Computed values

Ba2CuOsO6 [I4/m], -4.5% biaxial strain in the (001) plane / HSE06 (remark: doubtful: the run may have ended in a false, metastable or unconverged electronic or spin state) / magnetization M 0.10 μB/atom
ordered Cs0.5K0.5ZnAs [P-3m1] / BLYP / Voigt–Reuss–Hill shear modulus 19.61 GPa / E_VRH 48.21 GPa / elastic stiffness c11 77.04 GPa / elastic stiffness c12 22.09 GPa / elastic stiffness c13 9.55 GPa / elastic stiffness c33 44.21 GPa
C4H12P10S8 [P-1], at 2 GPa / rVV10 (remark: without LO-TO splitting) / maximum zone-center phonon frequency (no LO-TO splitting) 2618 cm^-1
D0a TaNi3, uniaxially strained by -2% along [100] / r2SCAN / largest Ni–ligand distance in the first coordination shell 2.713 Å / average strain perpendicular to the loading direction 0.593 %
KAuSe2O8 [P-1] / PBEsol / Debye temperature ΘD from the average sound velocity 145.5 K
Mo5Al3 [I4/mcm], at a pressure of 4 GPa / PBEsol / density of states within about 0.4 eV of the Fermi energy 0.597 states/eV per atom
HgAlInS2Te2 [C2] / HSE06@PBE / calculated direct gap Eg,dir 1.508 eV
C4H11NO2S [Pmn21] / GW (G₀W₀@HSE06) / calculated E_gap 9.37 eV